DFT results

the reaction CH3NC(CH2)NCH3* → CH3NC(CH2)NCH2* + H* on Ru(10-11) was studied in optB88-vdW//rev-vdW-DF2 (remark: not checked against measurements), where its ΔE_r (each adsorbed species calculated separately) equals -0.15 eV.
Within rev-vdW-DF2, CH3CCH3(ads) → CH3CCH2(ads) + H(ads) on NiSi(111) with mixed Ni/Si termination (remark: not checked against measurements) is found to have a ΔE_r (each adsorbed species calculated separately) of -0.97 eV.
Within HSE06-D3(BJ)//r2SCAN+rVV10, the reaction O-H* + HfCl4 → O-HfCl3* + HCl at a full inhibitor layer of butylphosphonic acid (bound by BuPO3H2 + OH* → PC4H10O3* + H2O; 3.3 per nm²), less one molecule per cell, on amorphous HfO2 with 6.7 OH/nm² (simulation cell cross-section 1.19 nm²) (remark: not checked against measurements; one patch of a glass that a learned potential made) is found to have a reaction energy between isolated reactants and isolated products of -1.43 eV.
Within HSE06-D3(BJ)//r2SCAN+rVV10, the reaction Ru(CO)3(tmm·H)* + H2 → Ru(CO)2(tmm·H)(H2)* + CO on methylated amorphous SiO2 (a model of SiOCH), with 2.8 Si-CH3 and 1.4 OH per nm², carrying the product of O-H* + Ru(tmm)(CO)3 → O-Ru(CO)3(tmm·H)* (simulation cell cross-section 1.45 nm²) (remark: not checked against measurements; one patch of a glass that a learned potential made; the precursor's own reaction is doubtful; the slab may have a lower form) is found to have a ΔE_rxn (separated reactants → adsorbed products) of 0.85 eV, a reaction energy between isolated reactants and isolated products of 1.04 eV and a desorption energy of the gaseous by-product of 0.20 eV.
Within r2SCAN+rVV10, the reaction MoO2Cl2 → MoO2Cl2* (between the inhibitors) at a full inhibitor layer of 1-hexyne (bound by BuCCH → C6H9* + ½ H2; 5.9 per nm²), less one molecule per cell, on clean Mo(110) (simulation cell cross-section 1.54 nm²) (remark: not checked against measurements) is found to have a ΔE_rxn (separated reactants → adsorbed products) of -2.64 eV.
Within optB88-vdW//rev-vdW-DF2, the reaction Al(CH3CH(CH2)CH3)(hfac)* → Al(CH3CH(CH2)CH3)* + hfac* on Al-terminated θ-CuAl2(001) (hfac: hexafluoroacetylacetonate) (remark: this method puts whole depositions too far uphill; the surface itself rearranges) is found to have a ΔE_r (each adsorbed species calculated separately) of 0.46 eV.
the transfer of one hydrogen atom from adsorbed CH3O to the Mo/N-terminated β-Mo2N(001) surface to leave adsorbed HCHO was studied in RPBE//rev-vdW-DF2 (remark: not checked against measurements), where its ΔE_r (each adsorbed species calculated separately) equals 0.05 eV.
The reaction N-H* + MoCp2H2 → N-MoH2(C5H5)* + CpH (MoCp2H2 = bis(cyclopentadienyl)dihydridomolybdenum) on AlN(0001) with θ(NH2) = 0.75 and θ(NH3) = 0.25 per top-layer Al atom (simulation cell cross-section 1.00 nm²) was studied in r2SCAN+rVV10 (remark: not checked against measurements; other bonds change too; the polar slab has an unscreened field), where its reaction energy between isolated reactants and isolated products equals 1.02 eV.
the SiH(a) → H(a) + Si(a) dissociation step on the Rh(111) facet was studied in optB88-vdW//rev-vdW-DF2 (remark: not checked against measurements), where its ΔE_r (each adsorbed species calculated separately) equals -0.10 eV.
C5H7O2* (acac) → CH3C(O)CHC(CH2)O* + H* on mixed Al/Ir-terminated IrAl(110) (acac: acetylacetonate) was studied in RPBE//rev-vdW-DF2 (remark: not checked against measurements), where its ΔE_r (each adsorbed species calculated separately) equals -0.39 eV.
The etch step (*Ge)SiCl3 → *GeCl + SiCl2(g) (SiCl2 leaving; once the site has reacted with 2 HCl) on (2×1)-reconstructed Si0.5Ge0.5(100) surface with each dimer atom terminated by one chlorine atom (Si site with initial bond lengths Si–Cl 2.03, 2.03, 2.04 Å and Si–Ge 2.43 Å, 2.03 and 2.43 Å bonds cleaved, 1.22 nm² cell) was studied in rev-vdW-DF2//r2SCAN+rVV10 (remark: not checked against measurements; includes the strain of a crowded layer; may include the relief of strain in an etched pit; one random arrangement of the alloy), where its reaction energy (to the adsorbed products, before desorption) equals 1.24 eV.
SiH2* dissociation to SiH* + H* over the hexagonal MoSi2(10-11) surface with Si termination was studied in optB88-vdW//rev-vdW-DF2 (remark: not checked against measurements), where its ΔE_r (each adsorbed species calculated separately) equals -0.54 eV.
the reaction C6H6* → cyclo[CCHCHCHCHCH]* + H* on Si-terminated TiSi(210) (axes b < c < a) was studied in r2SCAN+rVV10//rev-vdW-DF2 (remark: not checked against measurements), where its ΔE_r (each adsorbed species calculated separately) equals 0.13 eV.
Within r2SCAN+rVV10, the reaction N-H* + HfCl4 → N-HfCl3* + HCl at a full inhibitor layer of butyltrihydroxysilane (bound by Si(nBu)(OH)3 + NH2* → SiC4H11O3* + NH3; 3.4 per nm²) on amorphous Si3N4 with surface densities of 4.3 NH2 and 4.3 NH per nm² (simulation cell cross-section 1.16 nm²) (remark: not checked against measurements; its edge-sharing tetrahedra may be unusually reactive; one patch of a glass that a learned potential made; the slab has a lower form) is found to have a ΔE_rxn (separated reactants → adsorbed products) of 0.87 eV.
The reaction [I]* + HfCl4 → Cl* + [I]HfCl3 at a full inhibitor layer of iodoethane (bound by EtI → C2H4* + I* + ½ H2; 2.7 per nm²) on clean W(110) (simulation cell cross-section 1.48 nm²) was studied in optB88-vdW//r2SCAN+rVV10 (remark: not checked against measurements), where its reaction energy between isolated reactants and isolated products equals 0.79 eV.
Within rev-vdW-DF2, the reaction CHCHCHCHCHO* → CHCHCHCHCO* + H* on Co(0001) (remark: not checked against measurements) is found to have a ΔE_r (each adsorbed species calculated separately) of -0.20 eV.
The reaction MoO2Cl2 → MoO2Cl* + Cl* (dissociative adsorption) on bare Nb(110) (1.23 nm² cell) was studied in RPBE//r2SCAN+rVV10 (remark: not checked against measurements; other bonds change too), where its reaction energy ΔE, separated reactants → product equals -4.36 eV.
the reaction cyclo[CH(SiCl3)CHCHCHCH]* → (Cp)* + SiCl3* on Si-terminated C54-TiSi2(111) was studied in optB88-vdW//rev-vdW-DF2 (remark: not checked against measurements; the surface itself rearranges), where its ΔE_r (each adsorbed species calculated separately) equals -0.62 eV.
Within rev-vdW-DF2, the CH3CH* → CH2CH* + H* step on the Si-terminated IrSi(011) slab (axes b < a < c) (remark: not checked against measurements) is found to have a ΔE_r (each adsorbed species calculated separately) of 0.11 eV.
Within rev-vdW-DF2, loss of one O atom from adsorbed MoOI to the surface, forming MoI* and O*, on Si-terminated Mo3Si(110) (remark: this method puts whole depositions too far uphill) is found to have a ΔE_r (each adsorbed species calculated separately) of 0.47 eV.
Within RPBE//rev-vdW-DF2, loss of one F atom from adsorbed AlH(CH3)2F to the surface, forming AlH(CH3)2* and F*, on Al-terminated Al3Ti(110) (remark: this method puts whole depositions too far uphill) is found to have a ΔE_r (each adsorbed species calculated separately) of 0.53 eV.
the decomposition of surface-bound CH2CHCCH2 to surface-bound CH2CCHCH and hydrogen adatom on Ir(111) was studied in rev-vdW-DF2 (remark: not checked against measurements), where its ΔE_r (each adsorbed species calculated separately) equals 0.05 eV.
breakdown of CH3C(C)CH already adsorbed on Al/Co-terminated CoAl(110) into CH3CCH* and adsorbed C was studied in optB88-vdW//rev-vdW-DF2 (remark: not checked against measurements), where its ΔE_r (each adsorbed species calculated separately) equals -0.45 eV.
Within RPBE//r2SCAN+rVV10, the etch step (*Si)3SiCl + Cl2(g) → (*Si)2SiCl2 + *SiCl (Cl2 breaking the Si-Si back bond) on Si(111), with one Cl on each top Si atom (1.15 nm² cell) (remark: not checked against measurements; an adsorbed atom ends beneath the surface) is found to have a reaction energy relative to the separated reactants, at the most favorable site found of 1.93 eV.
loss of one F atom from adsorbed SiHF3 to the surface, forming SiHF2* and F*, on Si-terminated NiSi2(111) was studied in r2SCAN+rVV10//rev-vdW-DF2 (remark: not checked against measurements), where its ΔE_r (each adsorbed species calculated separately) equals -0.57 eV.
Within rev-vdW-DF2, the bond scission of adsorbed CH3C(C)CH2 that gives CH2CC* and CH3* on the Al-terminated (100) surface of RuAl (remark: not checked against measurements) is found to have a ΔE_r (each adsorbed species calculated separately) of 0.30 eV.
The reaction RuO4 → RuO3* + O* at a full inhibitor layer of trimethoxy(propyl)silane (bound by Si(nPr)(OMe)3 → SiC5H13O2* + CH3O*; 1.7 per nm²) on bare TiN(100) slab (simulation cell cross-section 1.78 nm²) was studied in optB88-vdW//r2SCAN+rVV10 (remark: not checked against measurements; other bonds change too), where its ΔE_rxn (separated reactants → adsorbed products) equals -10.50 eV.
The reaction SiCl4 → SiCl3* + Cl* on amorphous Al2O3 with 7.2 OH/nm² (simulation cell cross-section 1.11 nm²) was studied in rev-vdW-DF2//r2SCAN+rVV10 (remark: not checked against measurements; a product has no bond to the surface, and might desorb; one patch of a glass that a learned potential made; other bonds change too; the slab has a lower form), where its ΔE, separated reactants → adsorbed products, annealed surface equals -0.89 eV.
Al(CH3)F2* dissociation into AlF2* and CH3* on the Al/Ni-terminated NiAl(110) surface was studied in rev-vdW-DF2 (remark: this method puts whole depositions too far uphill), where its ΔE_r (each adsorbed species calculated separately) equals 0.65 eV.
Within r2SCAN+rVV10//rev-vdW-DF2, C2H6(ads) → 2 CH3(ads) on RhAl(110) with Al/Rh termination (remark: not checked against measurements) is found to have a ΔE_r (each adsorbed species calculated separately) of 0.39 eV.
Within rev-vdW-DF2, the reaction SiH2OCH3* → CH3O* + SiH2* on Si-terminated ZrSi2(021) (axes c < a < b) (remark: not checked against measurements) is found to have a ΔE_r (each adsorbed species calculated separately) of -0.43 eV.
splitting of cyclo[CH(SiCl)CHCHCHCH]* into cyclopentadienyl* and SiCl* on CsCl-type RuSi(110) with mixed Ru/Si termination was studied in r2SCAN+rVV10//rev-vdW-DF2 (remark: not checked against measurements), where its ΔE_r (each adsorbed species calculated separately) equals 0.48 eV.